According to r²SCAN on HSE06 geometries, the Na interstitial in alpha-quartz SiO₂ (No. 154) (charge 0, spin 1/2, about C1 symmetry, nucleus: O with 2 Si at 1.60 to 1.72 Å and 1 Na at 2.18 Å, 1.72 Å from the atom with the most spin) (remark: this charge is never the stable one; in a test radical the isotropic part was over 25% off the all-electron value) has an isotropic ¹⁷O hyperfine constant A_iso of -32.4 MHz and an anisotropic part b of the ¹⁷O hyperfine interaction (A∥ = a_iso + 2b) of -2.45 MHz.